{"formula": "Ge2Si3C3Sn2", "sg": "R3m", "xc": "DFT (PBE)", "density of states N(E) averaged over approximately E_F ± 0.2 eV [states/eV per atom]": 0.117}